Computed values

Within r2SCAN, the (010) Nb2CaO6 surface in No. 12 (5.7 Å thick film) is found to have an ionisation energy of 6.77 eV.
The (001) surface of MgRhZn in I4/mmm (20.4 Å film) was studied in LDA (remark: doubtful: it includes the strain energy of another functional's geometry), where its surface energy γ equals 1.04 J/m².
PdPt4La in No. 187 was studied in PBEsol, where its density of electronic states g(E) within roughly 0.4 eV on either side of the Fermi level equals 0.660 states/eV per atom.
Within PET-OMat-S (machine-learned potential), Ga3Ni4Sc4Si in No. 10 is found to have a heat of formation of -0.64 eV per atom.
Within PBEsol+DMFT, oxygen-site nitrogen (NO) (next to 1 Ni and 3 Ti) in Ti2NiO5 in No. 63 (1 of 30 replaced) is found to have a maximum long-time d-shell magnetic moment in the paramagnetic phase of 1.852 μ_B and a maximum equal-time d-shell moment of 1.897 μ_B.
Within HSE06, Ir2S3 in No. 60 is found to have a calculated direct band gap of 1.810 eV.
Within rMS-RPBEl, TiZrGe in No. 46 (remark: doubtful: it includes the strain energy of another functional's geometry) is found to have a formation energy referenced to the I4/mcm phases of Zr2Ge and Ti2Ge of 36.55 meV per atom.
SnSrBa2Te4 in No. 38 was studied in HSE06, where its calculated density equals 5.133 g/cc, its ⟨dNN⟩ equals 3.282 Å, its cell length a equals 13.63 Å, its b equals 9.583 Å, its lattice parameter c equals 9.822 Å and its Ba–neighbour distance averaged over the 6 closest atoms equals 3.447 Å.
A neutral magnesium antisite on the scandium site (MgSc) (site 1 of 2) in Sc2Mg3SiO8 in No. 8 (relative to the pure elements, supercell of 28 atoms) was studied in HSE06, where its defect formation enthalpy ΔHf equals 5.59 eV.
Tantalum-site niobium (NbTa) (site 1 of 4) in Ta4Ti3SiC4 in No. 156 (1 of 16 replaced) was studied in MACE-MPA-0 (machine-learned potential), where its substitution energy equals 0.10 eV.
Within HSE06, the (11-20) surface of BaZnSi in P63/mmc (4.3 Å film) is found to have a calculated band gap of 0.87 eV.
Within MS-PBEl, Cu6Ni5 in No. 12 (remark: doubtful: it includes the strain energy of another functional's geometry) is found to have a heat of formation of 0.05 eV per atom.
Within r2SCAN, titanium-site niobium (NbTi) in TiNi in No. 62 (1 of 16 replaced) is found to have a cell length a of 5.187 Å, a b of 4.067 Å, a lattice parameter c of 5.094 Å, an avg. dopant–NN distance (11 neighbors) of 2.704 Å and a volume change per atom of 0.615 %.
A sheet of Hf3S2SeTe3 in P31m (3 layers) was studied in LDA, where its density of electronic states g(E) within roughly 0.2 eV on either side of the Fermi level equals 0.212 states/eV per atom.
Ga3Au4MgCa2 in No. 115 was studied in r2SCAN+SOC, where its density of electronic states g(E) within roughly 0.4 eV on either side of the Fermi level equals 0.434 states/eV per atom.
A neutral S vacancy (next to 3 In and 1 Sn) in MnSnIn4S8 in R3m (28-atom cell, from the pure elements) was studied in HSE06 (remark: not the ground state; doubtful: it includes the strain energy of another functional's geometry), where its defect formation enthalpy ΔHf equals 1.45 eV.
A neutral silver antisite on the arsenic site (AgAs) (next to 4 Ag and 4 Ce) in AgCeAs2 in No. 129 (relative to the pure elements, supercell of 32 atoms) was studied in PBEsol, where its defect formation enthalpy ΔHf equals 2.52 eV.
Within HSE06, the (010) surface of K2TlBr3 in Immm (9.8 Å film) is found to have a surface energy γ of 0.10 J/m².
Within PET-OMat-S (machine-learned potential), the (100) ZnCu3Ni4 surface in No. 139 (9.9 Å thick film) is found to have a surface energy γ of 1.80 J/m².
Aluminum-site lithium (LiAl) in AlPd2 in No. 62 (1 of 8 replaced) was studied in HSE06, where its density of electronic states g(E) within roughly 0.4 eV on either side of the Fermi level equals 0.279 states/eV per atom.
Within LDA, the (110) AlGaSb2 surface in No. 122 (4.3 Å thick film) is found to have an electron affinity χ of 3.96 eV.
the (10-10) Pb6Se5Te surface in No. 164 (11.3 Å thick film) was studied in PBEsol, where its calculated band gap equals 0.65 eV.
Within r2SCAN, the (100) Au2Pd6Pt surface in No. 12 (8.3 Å thick film) is found to have a ⟨dNN⟩ of 2.716 Å, a separation of the film's two opposite outermost atomic planes of 7.044 Å and a minimum interatomic distance of 2.678 Å.
the (100) TiRb2Cl4Br2 surface in No. 139 (14.3 Å thick film) was studied in HSE06, where its calculated band gap equals 3.17 eV.